{"compound": "(11-20) LaAu4AgGa2 surface", "space_group": "R-3m", "system": "11.1 Å film", "method": "r2SCAN+D4", "remark": "doubtful", "density of states within about 0.2 eV of the Fermi level [states/eV per atom]": 0.406}
{"compound": "Zr3GaO", "space_group": "Cmcm", "method": "HSE06", "density of states within about 0.4 eV of the Fermi level [states/eV per atom]": 0.410}
{"compound": "(010) InAl2NAs2 surface", "space_group": "Cm", "system": "5.6 Å film", "method": "LDA", "electron affinity [eV]": 4.58}
{"compound": "Pt3TeSe4S", "space_group": "Cm", "method": "vdW-DF-C09", "theoretical band gap [eV]": 0.00}
{"compound": "Hf4NbN4", "space_group": "I4/m", "system": "neutral Nb-on-Hf antisite defect, 36-atom cell, from the pure elements", "method": "HSE06", "remark": "doubtful: it includes the strain energy of another functional's geometry", "defect formation energy [eV]": 1.00}
{"compound": "Ti5Cr3N8", "space_group": "P4mm", "method": "PBEsol", "lattice constant a [Å]": 2.947, "lattice constant c [Å]": 16.58}
{"compound": "(110) HfPd2Ag surface", "space_group": "P4/mmm", "system": "12.0 Å film", "method": "LDA (VWN)", "remark": "doubtful: it includes the strain energy of another functional's geometry", "surface energy [J/m²]": 1.66}
{"compound": "Y3Ag2Al", "space_group": "P-3m1", "system": "neutral Y-on-Al antisite, 36-atom cell", "method": "r2SCAN", "mean outward shift of the defect site's first shell of neighbours [Å]": 0.011, "largest shift of a host atom [Å]": 0.164}
{"compound": "PtSnV2Se8", "space_group": "C2/m", "system": "two-dimensional crystal, 2 layers", "method": "rVV10", "remark": "doubtful: the cells may differ in a second way, such as a distortion that only some of them made, so their differences needn't come from the stated change", "net moment [μB per atom]": 0.16}
{"compound": "AlGa3P2Sb2", "space_group": "Pm", "method": "r2SCAN", "energy of formation [eV per atom]": -0.34}
{"compound": "Zr3CoPtNiAl3", "space_group": "P3", "system": "neutral Al-on-Zr antisite defect, 27-atom cell, from the pure elements", "method": "r2SCAN", "defect formation energy [eV]": 1.08}
{"compound": "LiUN2", "space_group": "I4_1/amd", "method": "PBEsol+D3(BJ)", "density of states within about 0.2 eV of the Fermi level [states/eV per atom]": 0.771, "spin polarisation near the Fermi level [%]": 95.38, "largest spin moment on one atom [μB]": 0.796}
{"compound": "(11-20) CaNiO3 surface", "space_group": "R-3c", "system": "10.6 Å film", "method": "LDA", "theoretical band gap [eV]": 0.00}
{"compound": "Na3AgAu2C6", "space_group": "C2/m", "method": "HSE06", "bulk modulus [GPa]": 43}
{"compound": "Zr2MoSi2", "space_group": "P4/mbm", "system": "C substituting for Si, 1 in 12", "method": "r2SCAN+SOC", "substitution energy [eV]": 1.99}
{"compound": "WSnS4", "space_group": "C2/m", "system": "two-dimensional crystal, 1 layer", "method": "rev-vdW-DF2", "density of states within about 0.2 eV of the Fermi level [states/eV per atom]": 0.334}